Relaxed structures from a DFT study of Mg on Ga's site next to O on P's site in GaP (F-43m)

They can include metastable forms, forms that only their symmetry keeps from distorting, and reference structures, such as a clean host or a free molecule. Many lattices were held, and may come from another functional. Learned potentials proposed many of the starting structures, and made any amorphous part.

A supercell with the defect (31 Ga, 1 Mg, 1 O and 31 P atoms, charge -2), relaxed in r2SCAN:
64
Lattice="0 0 10.9039 0 10.9039 0 -10.9039 0 0" pbc="T T T"
Ga -2.704 2.758 0.043
Ga -10.893 5.488 0.033
Ga -5.443 5.457 0.004
Ga -2.669 8.194 0.045
Ga -0.015 10.871 0.032
P -9.548 1.372 1.346
P -9.502 6.854 1.343
P -6.818 9.564 1.34
P -4.057 1.347 1.379
P -6.792 4.076 1.352
P -4.083 6.834 1.387
P -1.381 4.179 1.458
P -1.258 9.451 1.452
Ga -8.173 0.027 2.724
Ga -10.881 2.748 2.733
Ga -5.447 2.705 2.727
Ga -8.194 5.43 2.692
Ga -5.489 8.188 2.717
Ga -2.669 10.859 2.71
Ga -2.81 5.537 2.902
Ga -0.023 7.912 2.992
P -6.815 1.376 4.094
P -1.363 1.366 4.09
P -4.134 4.047 4.129
P -9.588 4.148 4.066
P -6.84 6.816 4.088
P -4.083 9.517 4.071
P -9.502 9.561 4.05
O -2.138 6.498 4.406
Mg -0.356 5.86 5.043
Ga -8.246 2.767 5.408
Ga -2.809 8.002 5.368
Ga -10.892 10.871 5.416
Ga -5.443 10.9 5.447
Ga -2.712 2.733 5.499
Ga -5.5 5.439 5.466
Ga -8.195 8.212 5.474
P -1.381 9.446 6.725
P -4.089 1.345 6.824
P -9.57 1.369 6.802
P -6.865 4.081 6.823
P -1.348 4.135 6.769
P -9.588 6.837 6.755
P -6.792 9.551 6.828
P -4.134 6.775 6.858
Ga -0.053 2.757 8.147
Ga -8.246 5.496 8.137
Ga -2.703 10.861 8.146
Ga -8.191 0.017 8.159
Ga -5.463 2.731 8.173
Ga -2.711 5.405 8.171
Ga -10.88 8.171 8.155
Ga -5.448 8.177 8.199
P -6.817 1.364 9.54
P -9.57 4.102 9.534
P -6.815 6.809 9.527
P -1.363 6.813 9.538
P -9.548 9.557 9.532
P -1.363 1.353 9.551
P -4.089 4.079 9.559
P -4.057 9.525 9.557
Ga -5.425 0.009 10.895
Ga -8.191 2.745 10.886
Ga -8.173 8.179 10.877

A supercell with the defect (31 Ga, 1 Mg, 1 O and 31 P atoms, charge -2), relaxed in HSE06:
64
Lattice="0 0 10.9039 0 10.9039 0 -10.9039 0 0" pbc="T T T"
Ga -2.704 2.758 0.043
Ga -10.893 5.488 0.033
Ga -5.443 5.457 0.005
Ga -2.668 8.194 0.046
Ga -0.014 10.872 0.032
P -9.549 1.375 1.346
P -9.5 6.853 1.34
P -6.819 9.564 1.34
P -4.058 1.347 1.378
P -6.793 4.077 1.353
P -4.082 6.833 1.387
P -1.383 4.182 1.459
P -1.257 9.452 1.452
Ga -8.173 0.028 2.723
Ga -5.448 2.705 2.726
Ga -10.882 2.751 2.735
Ga -8.196 5.431 2.694
Ga -5.488 8.188 2.716
Ga -2.668 10.858 2.71
Ga -2.806 5.542 2.908
Ga -0.019 7.906 2.998
P -6.814 1.376 4.095
P -1.363 1.367 4.09
P -4.135 4.047 4.128
P -9.589 4.15 4.071
P -6.84 6.817 4.087
P -4.082 9.517 4.071
P -9.5 9.564 4.051
O -2.145 6.494 4.41
Mg -0.356 5.861 5.043
Ga -8.245 2.766 5.409
Ga -2.806 7.996 5.362
Ga -10.893 10.871 5.416
Ga -5.443 10.899 5.447
Ga -2.711 2.734 5.499
Ga -5.5 5.439 5.465
Ga -8.196 8.21 5.473
P -1.383 9.445 6.721
P -4.09 1.345 6.824
P -9.57 1.369 6.802
P -6.864 4.08 6.824
P -1.345 4.138 6.766
P -9.589 6.833 6.754
P -6.793 9.551 6.827
P -4.135 6.776 6.857
Ga -0.051 2.758 8.146
Ga -8.245 5.495 8.138
Ga -2.704 10.861 8.145
Ga -8.19 0.016 8.159
Ga -5.462 2.731 8.173
Ga -2.711 5.405 8.17
Ga -10.882 8.169 8.153
Ga -5.448 8.178 8.198
P -6.817 1.364 9.54
P -1.363 1.354 9.549
P -9.57 4.101 9.535
P -6.814 6.809 9.527
P -1.363 6.814 9.537
P -9.549 9.558 9.529
P -4.09 4.08 9.558
P -4.058 9.526 9.557
Ga -5.427 0.009 10.895
Ga -8.19 2.745 10.887
Ga -8.173 8.18 10.875

A supercell with the defect (31 Ga, 1 Mg, 1 O and 31 P atoms, charge -2), relaxed in PBEsol:
64
Lattice="0 0 10.9039 0 10.9039 0 -10.9039 0 0" pbc="T T T"
Ga -2.704 2.757 0.042
Ga -10.895 5.484 0.032
Ga -5.446 5.458 0.001
Ga -2.672 8.195 0.044
Ga -0.016 10.872 0.031
P -9.55 1.37 1.349
P -6.822 9.562 1.342
P -4.059 1.348 1.379
P -6.793 4.078 1.353
P -4.086 6.833 1.382
P -9.515 6.854 1.353
P -1.383 4.177 1.456
P -1.256 9.45 1.454
Ga -8.178 0.022 2.728
Ga -10.882 2.747 2.734
Ga -5.444 2.709 2.728
Ga -8.195 5.429 2.694
Ga -5.488 8.188 2.716
Ga -2.671 10.86 2.709
Ga -2.802 5.542 2.893
Ga -0.044 7.911 2.992
P -6.817 1.377 4.092
P -1.364 1.366 4.091
P -9.588 4.148 4.072
P -4.125 4.053 4.128
P -6.841 6.817 4.087
P -4.086 9.522 4.071
P -9.515 9.551 4.05
O -2.102 6.534 4.369
Mg -0.351 5.845 5.058
Ga -5.446 -0.001 5.446
Ga -8.241 2.764 5.41
Ga -2.802 8.01 5.362
Ga -10.895 10.872 5.419
Ga -2.711 2.732 5.501
Ga -5.496 5.442 5.462
Ga -8.195 8.21 5.475
P -1.382 9.447 6.727
P -4.09 1.345 6.824
P -9.568 1.368 6.802
P -6.861 4.082 6.822
P -1.343 4.133 6.771
P -9.588 6.832 6.756
P -6.793 9.551 6.826
P -4.124 6.776 6.851
Ga -8.241 5.494 8.14
Ga -2.704 10.861 8.147
Ga -8.191 0.014 8.16
Ga -5.462 2.731 8.173
Ga -0.048 2.752 8.151
Ga -2.711 5.402 8.172
Ga -10.881 8.17 8.157
Ga -5.444 8.175 8.195
P -6.818 1.363 9.54
P -9.568 4.101 9.536
P -6.817 6.812 9.526
P -1.364 6.813 9.538
P -9.55 9.555 9.534
P -1.364 1.353 9.551
P -4.09 4.079 9.559
P -4.058 9.525 9.556
Ga -5.429 0.008 10.896
Ga -8.191 2.744 10.889
Ga -8.178 8.176 10.882

A supercell with the defect (31 Ga, 1 Mg, 1 O and 31 P atoms, charge -2), relaxed in RPBE:
64
Lattice="0 0 10.9039 0 10.9039 0 -10.9039 0 0" pbc="T T T"
Ga -2.701 2.758 0.042
Ga -10.891 5.489 0.031
Ga -2.665 8.197 0.047
Ga -0.018 10.866 0.038
P -9.55 1.373 1.348
P -6.82 9.564 1.34
P -4.054 1.346 1.378
P -6.793 4.077 1.354
P -4.086 6.835 1.378
P -9.516 6.86 1.353
P -1.379 4.179 1.453
P -1.247 9.436 1.468
Ga -8.178 0.023 2.725
Ga -5.447 2.703 2.726
Ga -10.881 2.751 2.737
Ga -8.199 5.431 2.693
Ga -5.489 8.188 2.716
Ga -2.665 10.857 2.706
Ga -2.806 5.533 2.881
Ga -0.051 7.88 3.023
P -9.516 9.551 4.044
P -6.822 1.378 4.094
P -1.364 1.367 4.09
P -4.128 4.047 4.125
P -9.596 4.158 4.08
P -6.841 6.817 4.087
P -4.086 9.526 4.069
O -2.115 6.516 4.388
Mg -0.346 5.846 5.058
Ga -5.447 0.002 5.446
Ga -8.246 2.77 5.409
Ga -2.806 8.023 5.371
Ga -10.891 10.873 5.415
Ga -2.707 2.737 5.501
Ga -5.495 5.443 5.461
Ga -8.199 8.21 5.473
P -9.596 6.824 6.746
P -1.379 9.451 6.725
P -4.088 1.347 6.825
P -9.569 1.369 6.803
P -6.86 4.082 6.822
P -1.33 4.142 6.761
P -6.793 9.55 6.827
P -4.128 6.779 6.857
Ga -0.051 2.754 8.149
Ga -8.246 5.495 8.134
Ga -2.701 10.862 8.146
Ga -8.19 0.016 8.159
Ga -5.462 2.732 8.172
Ga -2.707 5.403 8.167
Ga -10.881 8.167 8.153
Ga -5.447 8.178 8.201
P -6.817 1.363 9.54
P -9.569 4.101 9.534
P -6.822 6.81 9.526
P -1.364 6.813 9.536
P -9.55 9.556 9.53
P -1.363 1.351 9.553
P -4.088 4.079 9.557
P -4.054 9.526 9.557
Ga -5.425 0.01 10.894
Ga -8.19 2.745 10.888
Ga -5.447 5.458 10.902
Ga -8.179 8.179 10.881
